Ag₂BeSiSe₄ [#82] by r²SCAN (remark: doubtful) -> hole conductivity effective mass (directional harmonic mean) 0.475 m_0
SnGa₂MgN₄ [#25] by r²SCAN (remark: doubtful) -> hole conductivity effective mass (directional harmonic mean) 1.227 m_0
GaCsSe₂ [#15] by vdW-DF3-opt2 -> hole conductivity effective mass (directional harmonic mean) 1.596 m_0
SnAgFrCl₂F₄ [#5] by HISS (remark: doubtful) -> hole conductivity effective mass (directional harmonic mean) 5.469 m_0
Ga3Al2P4Sb [Imm2] by r²SCAN (remark: doubtful) -> hole conductivity effective mass (directional harmonic mean) 0.384 m_0
SnSe₅ [#12] by TASK (remark: doubtful) -> hole conductivity effective mass (directional harmonic mean) 0.505 m_0
AlCd₂AgTe₄ [#121] by r²SCAN -> hole conductivity effective mass (directional harmonic mean) 0.328 m_0, G_VRH 15.64 GPa, isotropic Young's modulus in the Voigt–Reuss–Hill (VRH) scheme 41.90 GPa, C11 57.12 GPa, C12 36.37 GPa, C13 37.49 GPa
ordered Ag₂Si₀.₅Ge₀.₅S₃ [#8] by LMBJ -> hole conductivity effective mass (directional harmonic mean) 1.159 m_0
Al₃Zn₂MgSb₃Te₃ [#8] by GGA-PBEsol -> hole conductivity effective mass (directional harmonic mean) 0.196 m_0, G_VRH 23.37 GPa, isotropic Young's modulus in the Voigt–Reuss–Hill (VRH) scheme 60.47 GPa, highest phonon frequency at q = 0 for the cell used in the calculation 313.6 cm-1, excess enthalpy over a mechanical mixture of R3m ZnAlSbTe and R3m MgAlSbTe 1.489 meV atom⁻¹, Poisson's ratio ν_H in the Hill approximation 0.294
WMoSTe3 [P21/m] by mTASK -> hole conductivity effective mass (directional harmonic mean) 1.658 m_0
As₂OSeS [#12] by DFT-LDA -> hole conductivity effective mass (directional harmonic mean) 0.611 m_0
ordered NaBr₀.₂I₀.₈ [#139] by optPBE-vdW -> hole conductivity effective mass (directional harmonic mean) 1.011 m_0
ZrF₄ [#68], two-dimensional (2D) nanosheet, layer number N = 1 by rVV10 -> hole conductivity effective mass (directional harmonic mean) 2.012 m_0
Cd3HgGe2Te8 [C2] by GGA-PBEsol -> hole conductivity effective mass (directional harmonic mean) 0.185 m_0, excess enthalpy over a mechanical mixture of I4̄2m Hg₂GeTe₄ and I4̄2m Cd₂GeTe₄ 0.467 meV atom⁻¹
CuLi₅O₄ [#2] by PBEsol+U+D3(BJ) -> hole conductivity effective mass (directional harmonic mean) 3.164 m_0
Al₂CuAgSe₄ [#38] by PBEsol+D3(BJ) -> hole conductivity effective mass (directional harmonic mean) 0.331 m_0
C8N4H24BrCl [P21] by r²SCAN (remark: doubtful) -> hole conductivity effective mass (directional harmonic mean) 3.866 m_0
Al₄CdAsP₃S [#6] by PBEsol+D3(BJ) -> hole conductivity effective mass (directional harmonic mean) 0.378 m_0
GaS [#12] by rev-vdW-DF2 -> hole conductivity effective mass (directional harmonic mean) 0.610 m_0
ordered Cs₀.₅Rb₀.₅AuO [#71] by r2SCAN+D3(BJ)-ATM (remark: doubtful) -> hole conductivity effective mass (directional harmonic mean) 5.167 m_0
SrGe₂IBr₅ [#8] by HLE16 (remark: doubtful) -> hole conductivity effective mass (directional harmonic mean) 2.670 m_0
ZnSr₂O₂I₂ [#139], two-dimensional (2D) nanosheet, 2 monolayers by r2SCAN+D3(BJ) -> hole conductivity effective mass (directional harmonic mean) 0.493 m_0
CsRb2Cr3Se6 [Cm] by r²SCAN (remark: doubtful) -> hole conductivity effective mass (directional harmonic mean) 0.917 m_0
ordered Na₀.₇₅Li₀.₂₅BC [#187] by r²SCAN (remark: doubtful: the gap is so narrow that the bands may be inverted) -> hole conductivity effective mass (directional harmonic mean) 0.351 m_0
ordered WS₁.₅Te₀.₂₅Se₀.₂₅ [#6] by r²SCAN -> hole conductivity effective mass (directional harmonic mean) 0.781 m_0
LuCa₂SbO₆ [#148] by optPBE-vdW -> hole conductivity effective mass (directional harmonic mean) 1.637 m_0
NaGeF2Br [P21/m] by r²SCAN (remark: doubtful) -> hole conductivity effective mass (directional harmonic mean) 1.536 m_0
AgCuBaO₂ [#15] by AM05 -> hole conductivity effective mass (directional harmonic mean) 0.784 m_0, excess enthalpy over a mechanical mixture of I41/amd BaCu₂O₂ and I41/amd BaAg₂O₂ -8.584 meV atom⁻¹
Cd₂BaCs₂O₄ [#12] by DFT-LDA (remark: doubtful) -> hole conductivity effective mass (directional harmonic mean) 1.957 m_0
In₂Lu₆S₇O₅ [#1] by GGA-PBEsol (remark: doubtful) -> hole conductivity effective mass (directional harmonic mean) 1.091 m_0
RbKAu2 [Amm2] by r²SCAN -> hole conductivity effective mass (directional harmonic mean) 0.309 m_0
TiSiC2 [P-4m2] by GGA-PBEsol (remark: doubtful: the gap is so narrow that the bands may be inverted) -> hole conductivity effective mass (directional harmonic mean) 0.740 m_0